## In3GaSb4 (C2)
mBEEF results
density of states within about 0.4 eV of the Fermi level: 0.424 states/eV per atom